Computed values

MgPbZn4S6 (space group R3m, rhombohedral) by DFT-LDA => harmonic mean of the directional hole effective masses 0.526 m_0
Zn2TiGeO6 (space group R3), on the lattice of Zn2SnGeO6 by PBE+U (remark: doubtful) => harmonic mean of the directional hole effective masses 2.304 m_0
KLaZr2O6 (space group I-42m, tetragonal), biaxially strained by +1.2% in the (001) plane by r²SCAN => harmonic mean of the directional hole effective masses 1.374 m_0, strain-induced change in total energy 3.337 meV/atom, average of the two in-plane principal stresses (tension taken as positive) 3.406 GPa
AlB3N3P (space group Pmm2, orthorhombic) by SCAN => harmonic mean of the directional hole effective masses 0.885 m_0
LaLuTa2O8 (space group P2, monoclinic) by GGA-PBE => harmonic mean of the directional hole effective masses 4.243 m_0
Mg2HfZrO6 (space group P4/mmm, tetragonal) by GGA-PBEsol (remark: doubtful) => harmonic mean of the directional hole effective masses 1.741 m_0
TiSiO4 (space group F-43m, cubic) by r²SCAN (remark: doubtful) => harmonic mean of the directional hole effective masses 1.654 m_0
NaAuRe2O8 (space group I-4, tetragonal), at 3 gigapascals by r²SCAN (remark: doubtful) => harmonic mean of the directional hole effective masses 4.389 m_0
SnZnO2 (space group P4mm, tetragonal) by PBE+D3(BJ) (remark: doubtful) => harmonic mean of the directional hole effective masses 1.094 m_0
BaAlAsO3F2 (space group P-62c, hexagonal) by GGA-PBEsol => harmonic mean of the directional hole effective masses 5.438 m_0
KSrCO3F (space group P-6m2, hexagonal) by GGA-PBEsol (remark: doubtful) => harmonic mean of the directional hole effective masses 1.701 m_0
ordered Mo0.75W0.25S2 (space group Imm2, orthorhombic), uniaxially strained by +1% along [100] by DFT-LDA => harmonic mean of the directional hole effective masses 0.626 m_0, strain-induced change in total energy 1.232 meV/atom, uniaxial stress σ (positive in tension) 2.277 GPa